Calculations on the GaCl(OH)⁻ + OH dissociation channel of gas-phase GaCl(OH)2⁻ with ωB97M-V//ωB97X-D3(BJ) (remark: not checked against measurements) yield a dissociation energy D_0 of 2.58 eV.
Calculations on F⁺ loss from the rearranged gas-phase CHFBrI⁺ ion to give CHBrI with ωB97M-V//ωB97X-D3(BJ) (remark: not checked against measurements) yield a dissociation energy D_0 of 12.31 eV.